DFT results

AMSET without the carriers' screening of phonons (r2SCAN's bands fitted to HSE06's, with spin-orbit coupling) run on AgScSe2 (R-3m), temperature: 600, bands: hse06, carriers: electrons, doping: 19 finished: μe (AMSET, 600 K) = 4 cm²/Vs, AMSET electron mobility along the second-best axis at 600 K = 6 cm²/Vs, relative contribution of polar optical phonons to electron scattering in the pure crystal at 600 K = 96 %, 1/τ_POP (electrons, pure crystal, 600 K) = 331.6 per ps, μn from AMSET at 600 K and 10¹⁹ electrons/cm³ = 4 cm²/Vs, σ (AMSET, ne = 10¹⁹ cm⁻³, T = 600 K) = 7.00 S/cm
AMSET without the carriers' screening of phonons (r2SCAN's bands fitted to HSE06's, with spin-orbit coupling) run on ScInSe2 (R-3m), temperature: 600, bands: hse06, carriers: electrons, doping: 19 finished: μe (AMSET, 600 K) = 9 cm²/Vs, AMSET electron mobility along the second-best axis at 600 K = 9 cm²/Vs, relative contribution of polar optical phonons to electron scattering in the pure crystal at 600 K = 94 %, 1/τ_POP (electrons, pure crystal, 600 K) = 253.3 per ps, μn from AMSET at 600 K and 10¹⁹ electrons/cm³ = 9 cm²/Vs, σ (AMSET, ne = 10¹⁹ cm⁻³, T = 600 K) = 14 S/cm